1. Fe<sub>2</sub>Ni (space group #227): PBEsol net moment 1.56 μB/atom
2. AuCo2Sn (space group P-6m2), spins ferromagnetic: LDA net moment 0.60 μB/atom